DFT results

compound, symmetry, system, theory, remark, formation enthalpy [eV/atom]
V2Pd3, Cmcm, -, r2SCAN+rVV10, doubtful: it includes the strain energy of another functional's geometry, -0.18
Zr5In, Cmmm, -, vdW-DF3-opt2, doubtful: it includes the strain energy of another functional's geometry, -0.16
BaSr2Cu3As3, R32, -, rev-vdW-DF2, doubtful: it includes the strain energy of another functional's geometry, -0.77
CsSrBi, P4/nmm, -, SCAN+rVV10, doubtful: it includes the strain energy of another functional's geometry, -0.83
Ca5Pd2, C2/c, -, PET-OMAD-S (machine-learned potential), -, -0.47
CdSn4Se5, I4/mmm, -, GGA-PBEsol, -, -0.44
Mo2ReSSe5, Cm, "sheet, 1 layer", r2SCAN+SOC, doubtful: it includes the strain energy of another functional's geometry, -0.56
Au2Sn3, R-3c, -, PET-OMat-S (machine-learned potential), -, -0.13
W2ReS5Se, Cm, "free-standing 2D crystal, 1 layer", LDA, doubtful: it includes the strain energy of another functional's geometry, -0.72
BaMoWO6, P312, -, LDA, doubtful: it includes the strain energy of another functional's geometry, -2.55
GeSbTe3, R3m, -, LDA, -, -0.07
RbMgAgTe2, I-4m2, -, SOGGA, -, -0.71
HfSSe, Cm, -, rev-vdW-DF2, -, -1.54
ScHfP2, R-3m, -, HSE, doubtful: it includes the strain energy of another functional's geometry, -1.58
Zr3TaSe8, R-3m, "free-standing 2D crystal, 1 layer", HSE06+D3(BJ), doubtful: it includes the strain energy of another functional's geometry, -1.18
Ba3TcO6, C2/m, -, r²SCAN, -, -2.54